Compound & Symmetry & Case & Functional & Remark & Result \\
\hline
3-atom niobium cluster on the bare (110) surface of rutile TiO$_2$ & - & - & r2SCAN+rVV10 & depends on the slab's thickness; this method missed its lab check; reactions weren't searched for, so a lower one may exist & energy of a form that breaks surface bonds, relative to the lowest intact form -1.08 eV \\
amorphous In-Ga-Zn-O (In:Ga:Zn = 1:4:1) & - & Ga atom (with a share of the trapped electrons; neighbours O at 1.87, 1.89 and 2.09 Å; nearest metal Zn at 2.47 Å; 1.49 Å from the defect) at an O vacancy (charge 0; the missing O was bonded to 1 In, 2 Ga and 1 Zn; nearest metals Ga at 1.5 Å, Zn at 1.7 Å, Ga at 2.3 Å, In at 2.3 Å and Ga at 3.5 Å) & r2SCAN ΔSCF & not checked against measurements; a learned potential made the glass & core-level Ga 2p binding-energy shift (relative to its element's mean in the defect-free film) -0.67 eV \\
the reaction Co(CO)3* → Co(CO)2* + CO* on Si-terminated CoSi2(111) precovered with 2.7 Co per nm² & - & 1.12 nm² cell & harmonic transition-state theory on r2SCAN+rVV10//rev-vdW-DF2 & the same calculation in rev-vdW-DF2 missed its lab check on clean surfaces' barriers; may include the slab's own magnetism & log10 of the forward rate constant in s⁻¹ (200 °C) 10.9; log10 of the forward rate constant in s⁻¹ (300 °C) 11.3; log10 of the forward rate constant in s⁻¹ (400 °C) 11.5 \\
amorphous In-Ga-O with In:Ga = 2:1 & - & O atom (bonded to 2 In and 1 Ga; 3.84 Å from the defect) at an O vacancy (charge 0; the missing O was bonded to 2 In and 1 Ga; nearest metals In at 1.7 Å, In at 1.9 Å, Ga at 2.0 Å, In at 3.6 Å and In at 3.8 Å) & LAK on r2SCAN geometries & such values missed their lab check; a learned potential made the glass & quadrupole coupling C_Q of ¹⁷O 4.39 MHz \\
In-doped orthorhombic Pbcn HfO$_2$ with 6.25% of cation sites doped and charge-compensating O vacancies on 1.56% of O sites & - & clamped to the polar phase's (001) plane at -2% biaxial strain, in its own lowest orientation, one quasi-random Hf30In2O63 cell & PBEsol & not checked against measurements & shortest edge of the pseudocubic cell 4.927 Å; middle edge of the pseudocubic cell 5.126 Å; longest edge of the pseudocubic cell 5.712 Å \\
Ge(111) whose top-layer Ge atoms each carry one Cl & - & etch step (*Ge)GeCl3 + *Ge-Cl → *Ge-*Ge + GeCl4(g), where the two that stay were already bonded before the step (GeCl4 leaving, with a neighbour's Cl; once the site has reacted with 2 HCl), 1.25 nm² cell & r2SCAN+rVV10 & includes the strain of a crowded layer; its electronic state is in doubt & zero-point correction to the activation barrier -0.04 eV \\
InP (F-43m) with Sn on 1.56% of the P sites (3.1×10²⁰ cm⁻³) & - & periodic array of neutral dopants, at the undoped r2SCAN+rVV10 lattice, no spin-orbit coupling & LAK on r2SCAN geometries & not checked against measurements; its carriers are neither clearly free nor bound; the valence band edge is ill-defined & mean energy of the majority-spin Sn p level in the valence band (above the valence band edge) -0.08 eV; bottom of the majority-spin Sn p level in the valence band (above the valence band edge) -0.16 eV; top of the majority-spin Sn p level in the valence band (above the valence band edge) 0.010 eV; filling of the majority-spin Sn p level in the valence band 100 %; share on Sn of the majority-spin Sn p level in the valence band 27 % \\
α-cristobalite SiO$_2$(101) surface with 4.9 single silanol groups/nm² & - & reaction O-SiH(NMe2)2* + OH → O-SiH(NMe2)(OH)* + NMe2 (ligand's substitution by a radical; following O-H* + SiH(NMe2)3 → O-SiH(NMe2)2* + HNMe2; the grafted Si is bonded to one O of the surface), 1.63 nm² cell & r2SCAN+rVV10 & - & Si-O distance at the transition state (a bond that the reaction forms) 1.69 Å; Si-N distance at the transition state (a bond that the reaction breaks) 2.41 Å \\
Rh(110)/P21/c-HfO$_2$(001)/Rh(110) heterostructure in short circuit & - & 8 cation planes thick, clamped to the polar phase's lattice, twofold axis a along the polar phase's long axis, fcc Rh strained to fit the film, abrupt single-domain model & LDA on r2SCAN+rVV10 geometries & not checked against measurements & energy relative to the same capacitor with a polar film -38 meV per formula unit; part of the energy relative to the polar capacitor that comes from the two interfaces and the field 0.07 J/m² \\
InGaZnO$_4$ & P2/m & zinc-vacancy pair (Zn$_{\mathrm{Ga}}$–Va$_{\mathrm{Ga}}$), with its cations ordered, net spin 3 μB at charge +1 and 2 μB at charge 0, in a metastable form at charge +1 & HSE06 & the same atoms are lower as another defect; such values missed their lab check & relaxation energy (charge +1, from the geometry of charge 0) 0.59 eV; Huang Rhys factor (charge +1, from the geometry of charge 0) 19; effective phonon energy (charge +1, along the +1/0 configuration coordinate) 22 meV; relaxation energy (charge 0, from the geometry of charge +1) 0.98 eV; Huang Rhys factor (charge 0, from the geometry of charge +1) 29; effective phonon energy (charge 0, along the +1/0 configuration coordinate) 29 meV \\
amorphous In-Ga-Zn oxide (In:Ga:Zn = 2:1:3) & - & O atom (bonded to 2 In and 2 Zn at 1.97 to 2.23 Å), defect-free, quenched sample 5 & r2SCAN & such values missed their lab check; a learned potential made the glass; the sign means little, as η is near 1 & quadrupole coupling C_Q of ¹⁷O -1.08 MHz; field-gradient asymmetry η 1 \\
reaction Ru(CH3)Cp(CO)2* → Ru(CH2)Cp(CO)2* + H* on Ru(0001) precovered with 10.1 H per nm² & - & 1.59 nm² cell & RPBE//rev-vdW-DF2 & the search may have missed a lower arrangement of the layer & activation barrier from the adsorbed reactant 0.62 eV; energy of the transition state relative to the gas-phase reactant 0.57 eV; energy of the transition state less that on the clean surface, both relative to the gas 0.59 eV \\